According to PBEsol, GaBSb2 in R3m has a lowest optical phonon at the zone centre (negative if imaginary) of 55.07 cm⁻¹.
According to PBE, cubic BaF2 in Fm-3m (-2% biaxial strain in the (110) plane) has a lowest optical phonon at the zone centre (negative if imaginary) of 170.2 cm⁻¹ and a mean electronic relative permittivity of 2.338. Experiment gives unstrained BaF2 (Fm-3m) an electronic permittivity of 2.09.
At the MACE-MPA-0 (machine-learned potential) level, InGaPAs in R3m (+0.75% biaxial strain in the (0001) plane) shows a lowest optical phonon at the zone centre (negative if imaginary) of 58.96 cm⁻¹.
According to PET-OMat-S (machine-learned potential), Na2PbSn in P63/mmc has a lowest optical phonon at the zone centre (negative if imaginary) of -32.43 cm⁻¹.
At the SevenNet-l3i5 (machine-learned potential) level, CaCuSnO4 in I4mm shows a lowest optical phonon at the zone centre (negative if imaginary) of -111.9 cm⁻¹.
At the Stillinger-Weber (force field) level, ZnSe in P6422 shows a lowest optical phonon at the zone centre (negative if imaginary) of 77.50 cm⁻¹.
At the LDA level, beta-Zr2N2S shows a lowest optical phonon at the zone centre (negative if imaginary) of 76.76 cm⁻¹, a mean electronic relative permittivity of 9.815 and a long-wavelength refractive index (mean over directions) of 3.133.
According to PBE, ZrMoCN in P3m1 has a lowest optical phonon at the zone centre (negative if imaginary) of 134.5 cm⁻¹.
According to PET-MAD-S 1.6 (machine-learned potential), CdHg4SSe4 in Imm2 has a lowest optical phonon at the zone centre (negative if imaginary) of 18.70 cm⁻¹.
At the PBEsol level, rhombohedral Sb in R-3m shows a lowest optical phonon at the zone centre (negative if imaginary) of 88.84 cm⁻¹.
According to GFN1-xTB (tight binding), Sn3Si5 in Cmm2 has a lowest optical phonon at the zone centre (negative if imaginary) of 36.66 cm⁻¹.
According to PBEsol, W2MoSi6 in C222 (-1.5% uniaxial strain along [001], other dimensions held) has a lowest optical phonon at the zone centre (negative if imaginary) of 159.0 cm⁻¹.
At the PET-OMAD-S (machine-learned potential) level, a sheet of InS (+3% uniaxial strain along a shortest lattice vector) shows a lowest optical phonon at the zone centre (negative if imaginary) of 34.64 cm⁻¹.
According to PET-MAD-S 1.6+D3(BJ) (machine-learned potential), In2PSb in R3m has a lowest optical phonon at the zone centre (negative if imaginary) of 28.80 cm⁻¹.
At the SevenNet-0+D3(BJ) (machine-learned potential) level, ScInGa2O6 in R3 shows a lowest optical phonon at the zone centre (negative if imaginary) of 145.1 cm⁻¹.
At the r2SCAN level, Cd3SSeTe in P3m1 (+1.5% biaxial strain in the (0001) plane) shows a lowest optical phonon at the zone centre (negative if imaginary) of 28.27 cm⁻¹.